Calculations on the band of the Si-O stretch of OH bonded to Si (mixed with the bend of OH bonded to Si; one mode per cell) at the reacting site after the step Hf-O-H* + SiH3(NiPr2) → Hf-O-SiH3* + HNiPr2 (earlier: HfCl4 binds at O-H and loses Cl as HCl, then H2O replaces the grafted group's Cl with OH, releasing HCl (three times)) on hydroxylated α-cristobalite SiO2(101) (single silanols, 4.9 OH/nm²) (lateral cell size 1.6 nm²) with r2SCAN+rVV10 (remark: such values missed their lab check in r2SCAN+rVV10; the product may have lower forms) yield a harmonic wavenumber of 924 cm^-1.